Simulation summary

When the gas-phase WOCl4 + AlH3 ligand-exchange product complex before dissociation into WH(O)Cl3 and AlH2Cl (in the singlet electronic state) is calculated with PBE0-D3(BJ)//ωB97X-D3(BJ) (remark: not checked against measurements), the enthalpy relative to the separated reactants at 298 K is -172.8 kJ mol⁻¹.

We ran PBE0-D3(BJ)//ωB97X-D3(BJ) on the reactant-side complex along the gas-phase abstraction path from NbCl5 + SiCl3 to NbCl4 + SiCl4 (doublet spin state) (remark: not checked against measurements) and found that its enthalpy relative to the separated reactants at 298 K is -16.9 kJ mol⁻¹.

When the product complex of the gas-phase silylation Rh(hfac)(CO)2 + SiH4 → Rh(SiH3)(CO)2 + Hhfac (singlet; Hhfac: hexafluoroacetylacetone (enol), hfac: hexafluoroacetylacetonate) is calculated with PW6B95-D3(BJ)//ωB97X-D3(BJ) (remark: not checked against measurements), the enthalpy relative to the separated reactants at 298 K is 40.4 kJ mol⁻¹.

When the reactant complex of the gas-phase reaction Mo(cyclo[CH2CHCHCHCHCHCH])(CO)2 + cyclo[NHSiH2NHSiH2] → MoH(cyclo[CH2CHCHCHCHCHCH])(cyclo[NSiH2NHSiH2])(CO)2 (singlet; second reactant: a molecular model of a silazane ring of two Si; surface modeled: silicon nitride) is calculated with r2SCAN-D4//ωB97X-D3(BJ) (remark: not checked against measurements; a structure keeps a stray imaginary mode), the enthalpy relative to the separated reactants at 298 K is -119.0 kJ mol⁻¹.

When the reactant complex of the gas-phase protolysis Pt(acac)2 + CH3OH → Pt(CH3O)(acac) + Hacac (singlet; Hacac: acetylacetone (enol), acac: acetylacetonate) is calculated with PBE0-D3(BJ)//ωB97X-D3(BJ) (remark: not checked against measurements), the enthalpy relative to the separated reactants at 298 K is -28.2 kJ mol⁻¹.

When the reactant-side complex along the gas-phase abstraction path from TiF4 + CH3 to TiF3 + CH3F (doublet spin state) is calculated with PW6B95-D3(BJ)//ωB97X-D3(BJ) (remark: not checked against measurements), the enthalpy relative to the separated reactants at 298 K is -10.2 kJ mol⁻¹.

When the reactant complex of the gas-phase ligand exchange Ti(CH3)Cl3 + BH3 → TiH(CH3)Cl2 + BH2Cl (singlet) is calculated with PBE0-D3(BJ)//ωB97X-D3(BJ) (remark: not checked against measurements), the enthalpy relative to the separated reactants at 298 K is -154.7 kJ mol⁻¹.

We ran ωB97M-V//ωB97X-D3(BJ) on the reactant complex of the gas-phase reaction HfCp2Cl2 + SiH3OH → Hf(OSiH3)Cp2Cl + HCl (singlet; second reactant: a molecular model of a lone silanol, in its smallest model; surface modeled: silica) (remark: not checked against measurements) and found that its enthalpy relative to the separated reactants at 298 K is -28.4 kJ mol⁻¹.

We ran r2SCAN-D4//ωB97X-D3(BJ) on the gas-phase SiCl(CH3)3 + AlH3 ligand-exchange product complex before dissociation into SiH(CH3)3 and AlH2Cl (in the singlet electronic state) (remark: not checked against measurements) and found that its enthalpy relative to the separated reactants at 298 K is -99.1 kJ mol⁻¹.

When the reactant-side complex along the gas-phase abstraction path from GaF3 + SiH3 to GaF2 + SiH3F (doublet spin state) is calculated with r2SCAN-D4//ωB97X-D3(BJ) (remark: not checked against measurements), the enthalpy relative to the separated reactants at 298 K is -57.3 kJ mol⁻¹.

We ran ωB97M-V//ωB97X-D3(BJ) on the reactant complex of the gas-phase protolysis Rh(cod)Cp + HCOOH → Rh(HCOO)(cod) + CpH (singlet; cod: 1,5-cyclooctadiene) (remark: not checked against measurements) and found that its enthalpy relative to the separated reactants at 298 K is -33.6 kJ mol⁻¹.

When the reactant-side complex (gas-phase silylation, MoBr4 + SiH4 → Mo(SiH3)Br3 + HBr) (S = 1) is calculated with r2SCAN-D4//ωB97X-D3(BJ) (remark: not checked against measurements), the enthalpy relative to the separated reactants at 298 K is -1.3 kJ mol⁻¹.

We ran r2SCAN-D4//ωB97X-D3(BJ) on the reactant complex of the gas-phase abstraction Mo(PhEt)2 + H → Mo(cyclo[C(CH2CH2)CHCHCHCHCH])(PhEt) + H2 (doublet; PhEt: ethylbenzene) (remark: not checked against measurements) and found that its enthalpy relative to the separated reactants at 298 K is -6.5 kJ mol⁻¹.

We ran PBE0-D3(BJ)//ωB97X-D3(BJ) on the reactant complex of the gas-phase oxidative addition Rh(MeCp) + SiH2Cl2 → Rh(SiH2Cl)(MeCp)Cl (S = 1) (remark: not checked against measurements) and found that its enthalpy relative to the separated reactants at 298 K is -149.6 kJ mol⁻¹.

When the reactant complex of the gas-phase reaction HfCpCl3 + Si(OOH)(OSiH3)3 → Hf(OOSi(OSiH3)3)Cl3 + CpH (singlet; second reactant: a molecular model of a hydroperoxide; surface modeled: silica) is calculated with ωB97M-V//ωB97X-D3(BJ) (remark: not checked against measurements), the enthalpy relative to the separated reactants at 298 K is -60.2 kJ mol⁻¹.

We ran r2SCAN-D4//ωB97X-D3(BJ) on an intermediate of the gas-phase ligand exchange AlCl3 + AlI3 → AlCl2I + AlClI2 (singlet, with both the old and the new bonds) (remark: not checked against measurements) and found that its enthalpy relative to the separated reactants at 298 K is -108.9 kJ mol⁻¹.

When the reactant complex of the gas-phase abstraction Rh(acac)(cod) + OH → Rh(CH3C(O)CHC(CH2)O)(cod) + H2O (doublet; acac: acetylacetonate, cod: 1,5-cyclooctadiene) is calculated with PW6B95-D3(BJ)//ωB97X-D3(BJ) (remark: not checked against measurements), the enthalpy relative to the separated reactants at 298 K is -131.3 kJ mol⁻¹.

When an intermediate local minimum on the gas-phase silylation path from Ir(CH2CHCH2)(CO)3 + SiH4 to Ir(SiH3)(CO)3 + CH3CHCH2 (singlet, of the bonds the reaction breaks or makes it has only Ir-C (old) and Ir-Si (new)) is calculated with PBE0-D3(BJ)//ωB97X-D3(BJ) (remark: not checked against measurements), the enthalpy relative to the separated reactants at 298 K is -38.5 kJ mol⁻¹.

When the gas-phase IrCl(CO)3 + Zn(C2H5)2 ligand-exchange product complex before dissociation into Ir(C2H5)(CO)3 and Zn(C2H5)Cl (in the singlet electronic state) is calculated with PBE0-D3(BJ)//ωB97X-D3(BJ) (remark: not checked against measurements), the enthalpy relative to the separated reactants at 298 K is -102.1 kJ mol⁻¹.

When an intermediate in the gas-phase formation of TaBr4I and AlBrI2 from TaBr5 and AlI3 via ligand exchange (S = 0, new bonds formed and old bonds not yet broken) is calculated with ωB97M-V//ωB97X-D3(BJ) (remark: not checked against measurements), the enthalpy relative to the separated reactants at 298 K is -86.0 kJ mol⁻¹.

When the pre-reaction complex of the gas-phase protolysis Ga(CH3)3 + CH3OH → Ga(CH3O)(CH3)2 + CH4 (in the singlet electronic state) is calculated with PBE0-D3(BJ)//ωB97X-D3(BJ) (remark: not checked against measurements), the enthalpy relative to the separated reactants at 298 K is -46.7 kJ mol⁻¹.

We ran r2SCAN-D4//ωB97X-D3(BJ) on the product complex of the gas-phase protolysis Rh(Me-amd)(CO)2 + HI → RhI(CO)2 + HMe-amd (singlet; HMe-amd: N,N'-dimethylacetamidine, Me-amd: N,N'-dimethylacetamidinate) (remark: not checked against measurements) and found that its enthalpy relative to the separated reactants at 298 K is -160.1 kJ mol⁻¹.

When the post-abstraction complex for MoCl4 + SiH3 → MoCl3 + SiH3Cl (gas phase) (spin multiplicity 4) is calculated with ωB97M-V//ωB97X-D3(BJ) (remark: not checked against measurements), the enthalpy relative to the separated reactants at 298 K is -159.7 kJ mol⁻¹.

We ran PBE0-D3(BJ)//ωB97X-D3(BJ) on an intermediate of the gas-phase ligand exchange ScCp2Cl + BH3 → ScHCp2 + BH2Cl (S = 0, new bonds formed and old bonds not yet broken) (remark: not checked against measurements) and found that its enthalpy relative to the separated reactants at 298 K is -120.6 kJ mol⁻¹.

We ran ωB97M-V//ωB97X-D3(BJ) on the reactant-side complex along the gas-phase abstraction path from Al(CH3)2Cl + OH to Al(CH2)(CH3)Cl + H2O (doublet spin state) (remark: not checked against measurements) and found that its enthalpy relative to the separated reactants at 298 K is -216.7 kJ mol⁻¹.

We ran PBE0-D3(BJ)//ωB97X-D3(BJ) on the reactant complex (RC) for the ligand-exchange reaction MoF6 + AlCl3 → MoClF5 + AlCl2F in the gas phase (in the singlet electronic state) (remark: not checked against measurements) and found that its enthalpy relative to the separated reactants at 298 K is -39.8 kJ mol⁻¹.

When an intermediate in the gas-phase formation of HfHI3 and AlH2I from HfI4 and AlH3 via ligand exchange (S = 0, new bonds formed and old bonds not yet broken) is calculated with r2SCAN-D4//ωB97X-D3(BJ) (remark: not checked against measurements), the enthalpy relative to the separated reactants at 298 K is -110.2 kJ mol⁻¹.

We ran PBE0-D3(BJ)//ωB97X-D3(BJ) on the product complex of the gas-phase ligand exchange NbBr5 + Al(CH3)3 → Nb(CH3)Br4 + Al(CH3)2Br (singlet) (remark: not checked against measurements) and found that its enthalpy relative to the separated reactants at 298 K is -117.0 kJ mol⁻¹.

When the reactant complex of the gas-phase reaction MoOF4 + Si(OH)3(Si(OH)3) → MoO(Si(OH)3)F3 + SiF(OH)3 (singlet; second reactant: a molecular model of an oxygen vacancy, which is an Si-Si bond; surface modeled: silica) is calculated with ωB97M-V//ωB97X-D3(BJ) (remark: not checked against measurements), the enthalpy relative to the separated reactants at 298 K is -83.4 kJ mol⁻¹.

When the pre-reaction complex of the gas-phase protolysis AlCl3 + H2O2 → Al(OOH)Cl2 + HCl (in the singlet electronic state) is calculated with PW6B95-D3(BJ)//ωB97X-D3(BJ) (remark: not checked against measurements), the enthalpy relative to the separated reactants at 298 K is -100.6 kJ mol⁻¹.

We ran PW6B95-D3(BJ)//ωB97X-D3(BJ) on the reactant complex of the gas-phase reaction Hf(N(CH3)2)4 + cyclo[NHSiH2NHSiH2] → Hf(NHSiH2NHSiH2N(CH3)2)(N(CH3)2)3 (singlet; second reactant: a molecular model of a silazane ring of two Si; surface modeled: silicon nitride) (remark: not checked against measurements; a structure keeps a stray imaginary mode) and found that its enthalpy relative to the separated reactants at 298 K is -71.7 kJ mol⁻¹.

When the reactant complex of the gas-phase reaction Al(CH3CH(CH3)O)(CH3)2 + Si(OOH)(OSiH3)3 → Al(OOSi(OSiH3)3)(CH3)2 + CH3CH(CH3)OH (singlet; second reactant: a molecular model of a hydroperoxide; surface modeled: silica) is calculated with PBE0-D3(BJ)//ωB97X-D3(BJ) (remark: not checked against measurements), the enthalpy relative to the separated reactants at 298 K is -109.5 kJ mol⁻¹.